Computed values

crystal  symmetry  case  method  remark  result
ZnSeO3  Pnma  -  PBE  -  magnetic moment 0.00 μB/atom
Li3Rh2Si2  I-43m  -  r2SCAN  -  volume 14.1 Å³/atom
LiCoGaH5  P2_1/m  -  HSE06  -  computed band gap 0.74 eV
Li2La2Co15  R-3m  -  PBE  -  volume 13.3 Å³/atom
CsSnSb  P6_3mc  -  HSE06  -  computed band gap 0.60 eV
CsNa2Lu3F12  P3  -  PBE  -  volume 13.4 Å³/atom
Ca3CoMn6O16  Cm  -  r2SCAN  -  density 4.40 g/cm³; cohesive energy 5.23 eV/atom
TiCr2Si6  C222  -  PBE  -  magnetic moment 0.00 μB/atom
LiZn2AlTe4  I-4  -  HSEsol  -  volume 28.3 Å³/atom
LiIrPtGa4  P4/mmm  -  r2SCAN  -  density 10.46 g/cm³; cohesive energy 4.24 eV/atom; states at Fermi level 0.365 per eV per atom
Zr2AuAl3  P6_3/mmc  -  r2SCAN  -  volume 17.6 Å³/atom
CoMnO(PO4)  C2/c  -  r2SCAN  -  formation energy -2.04 eV/atom
CrPSe3  C2/m  -  r2SCAN  -  volume 24.0 Å³/atom
K2SnAs2S6  P-3  -  an optimally tuned hybrid (PBE-based)  -  tuned share of exact exchange at short range 24.9 %; spread of the Wannier function that it's tuned on 2.34 Å²
ThMnNiGe2  I-4m2  -  PBE  -  density 9.18 g/cm³; energy above competing phases 49 meV/atom; cohesive energy 5.03 eV/atom; states at Fermi level 0.69 per eV per atom
CsHfF5  C2/m  -  r2SCAN  -  volume 18.3 Å³/atom
Co2VSi  Fm-3m  spin-paired calculation  r2SCAN  -  volume 11.0 Å³/atom
TlNdS2  R-3m  -  r2SCAN  4f moments left out  magnetic moment 0.00 μB/atom
La6Si3Te14  P3  -  r2SCAN+rVV10  -  density 6.01 g/cm³; energy above competing phases 62 meV/atom; cohesive energy 4.49 eV/atom
wurtzite-derived BeCN2  -  -  DD-RSH-CAM  -  computed excess of the least direct gap over the band gap by DD-RSH-CAM 0.29 eV
CuScS2  P1  -  r2SCAN  -  magnetic moment 0.00 μB/atom
LaOI  P4/nmm  -  r2SCAN  -  bulk modulus 23 GPa
GaGeAsSe  P-3m1  -  r2SCAN+rVV10  -  volume 24.5 Å³/atom
Pr3CBr5  P-1  -  HSE06  4f levels left out  computed band gap 0.87 eV